Simulation summary

SiO2(0001) (α-quartz, 9.7 geminal SiOH/nm²), etch step (*O)2SiF2 + H2S(g) → (*O)SiF2(SH) + *OH (H2S breaking the Si-O back bond), 1.44 nm² surface cell | r2SCAN+rVV10 | highest occupied level of the slab relative to the vacuum level before reaction: -8.17 eV | E_LUMO (slab, before reaction, vs. vacuum): -1.95 eV | dipole change Δμ per cell along the outward surface normal (TS minus starting surface): 0.20 e Å